First-principles data

Calculations on the reaction SiHBr3* → SiBr3* + H* on W(110) with r2SCAN+rVV10//rev-vdW-DF2 (remark: not checked against measurements) yield a reaction energy E$_{rxn}$, non-interacting separate adsorbates of -2.35 eV.
With rev-vdW-DF2, we obtain for *CH$_{3}$OH → *CH$_{3}$O + *H on the Co/Si-terminated CoSi$_{2}$(110) facet (remark: not checked against measurements) a reaction energy E$_{rxn}$, non-interacting separate adsorbates of -0.94 eV.
With rev-vdW-DF2, we obtain for the reaction HCOO* → HCO* + O* on Ru(0001) (remark: not checked against measurements) a reaction energy E$_{rxn}$, non-interacting separate adsorbates of -0.17 eV.
With r2SCAN+rVV10//rev-vdW-DF2, we obtain for the reaction cyclo[C(C)CCHCHCH]* → CCHCHCHCC* on Al/Sc-terminated Al$_{3}$Sc(111) (remark: not checked against measurements) a reaction energy E$_{rxn}$, non-interacting separate adsorbates of 0.64 eV.
Calculations on decomposition of adsorbed CNH to adsorbed NH and adsorbed atomic carbon on Al-terminated Al$_{3}$Ta(110) with r2SCAN+rVV10//rev-vdW-DF2 (remark: not checked against measurements) yield a reaction energy E$_{rxn}$, non-interacting separate adsorbates of -0.76 eV.
With rev-vdW-DF2//r2SCAN+rVV10, we obtain for the reaction MoOCl4 → MoOCl3* + Cl* at a full inhibitor layer of butylphosphonic acid (bound by BuPO3H2 → PC4H10O3* + ½ H2; 5.9 per nm²), less one molecule per cell, on bare Mo(110) slab (surface cell area 1.54 nm²) (remark: not checked against measurements; a product has no bond to the surface, and might desorb; the inhibitors move aside, over an unknown barrier; the reference layer relaxed to a lower form) a ΔE$_{r}$ for forming the adsorbed products from the non-interacting reactants of -1.70 eV.
With HSE06-D3(BJ)//r2SCAN+rVV10, we obtain for the reaction O-H* + butanal → O-(butanal·H)* on a-SiO$_{2}$ with a surface OH coverage of 4.1 per nm² (surface cell area 1.45 nm²) (remark: not checked against measurements; one patch of a glass that a learned potential made; the slab has a lower form) a ΔE$_{r}$ for forming the adsorbed products from the non-interacting reactants of -0.81 eV.
Calculations on splitting of chemisorbed SiI$_{4}$ into adsorbed SiI$_{3}$ and an iodine adatom on Si-terminated C54-type TiSi$_{2}$(111) with optB88-vdW//rev-vdW-DF2 (remark: not checked against measurements) yield a reaction energy E$_{rxn}$, non-interacting separate adsorbates of -1.23 eV.
Calculations on the reaction CH3C(C)C(C)CH3* → 2 CH3CC* on Ru/Si-terminated CsCl-type RuSi(110) with RPBE//rev-vdW-DF2 (remark: not checked against measurements) yield a reaction energy E$_{rxn}$, non-interacting separate adsorbates of 0.78 eV.
With RPBE//rev-vdW-DF2, we obtain for the reaction N$_{2}$H$_{4}$* + I* → NH$_{2}$NH* + HI* on the N/Ti-terminated TiN(100) surface (remark: not checked against measurements) a reaction energy E$_{rxn}$, non-interacting separate adsorbates of 1.60 eV.
Calculations on the reaction GeH2* → Ge* + H2(g) (elimination from an adsorbed fragment; the group's H leaves with one of its own H atoms) bridging the two atoms of one dimer (Si and Si) on otherwise clean silicon (001)-(2×1) surface (2.36 nm² supercell) with r2SCAN+rVV10 (remark: not checked against measurements) yield an E$_{rxn}$ to fully separated products of 1.00 eV.
Calculations on the reaction MoO2Cl2 → MoO2Cl* + Cl* at a full inhibitor layer of trimethoxy(propyl)silane (bound by Si(nPr)(OMe)3 → SiC6H15O3* + ½ H2; 1.8 per nm²), less one molecule per cell, on bare Pt(111) slab (surface cell area 1.67 nm²) with rev-vdW-DF2//r2SCAN+rVV10 (remark: not checked against measurements) yield a ΔE$_{r}$ for forming the adsorbed products from the non-interacting reactants of -1.86 eV.